Computed values

monoclinic Li$_{2}$HfO$_{3}$ [No. 15], (010) surface plane, slab thickness = 8.9 Å
functional: rSCAN
CBM depth below vacuum: 2.1 eV

CuNi3, (111) film, about 8 Å thick, with Pt for the outermost Cu
functional: PBEsol
near-Fermi-level density of states (DOS, window half-width ≈ 0.2 eV): 1.574 states/eV per atom
spin polarisation in the vicinity of the Fermi level: -70.11 %
largest atomic spin magnetic moment: 0.603 Bohr magnetons